| Compound | Space group | System | Functional | Remark | Result |
|---|---|---|---|---|---|
| CuSe2 | Pnnm | (100) surface, 12.5 Å film | PBEsol | - | density of states within about 0.2 eV of the Fermi energy 0.464 states/eV per atom |
| hexagonal HfMoN2 | P-6m2 | - | PBEsol | - | density of states within about 0.2 eV of the Fermi energy 0.426 states/eV per atom; mean Fermi speed 4.890 10⁵ m/s |
| hexagonal AuPt (11-20) surface | P-6m2 | slab thickness = 8.3 Å | WC | doubtful | density of states within about 0.2 eV of the Fermi energy 0.803 states/eV per atom |
| tetragonal IrLaSi3 (100) surface | I4mm | slab thickness = 4.3 Å | PBE | - | density of states within about 0.2 eV of the Fermi energy 0.635 states/eV per atom |
| Pd2AuSn2 | P3m1 | - | PBEsol | - | density of states within about 0.2 eV of the Fermi energy 0.327 states/eV per atom |
| cubic Mo3Ni (111) surface | Pm-3m | slab thickness = 4.4 Å | PBE | - | density of states within about 0.2 eV of the Fermi energy 1.103 states/eV per atom |
| As2BaFe2 | - | (101) film, about 8 Å thick, with bismuth in place of the outermost arsenic | LDA | doubtful: the cells may be in different spin or electronic states, so their differences needn't come from the stated change | density of states within about 0.2 eV of the Fermi energy 0.730 states/eV per atom; spin polarization near EF -30.11 %; largest on-site spin moment 2.386 μ_B |
| tetragonal Ge2W | I4/mmm | - | r2SCAN | - | density of states within about 0.2 eV of the Fermi energy 0.208 states/eV per atom; mean Fermi speed 4.724 10⁵ m/s |